Computed values

Calculations on La2ScZrN4 (P-3m1) with DFT-r2SCAN yield a formation energy of -1.73 eV/atom. Calculations on CaLu2O4 (Pnma) with DFT-r2SCAN yield a bulk modulus of 127 GPa.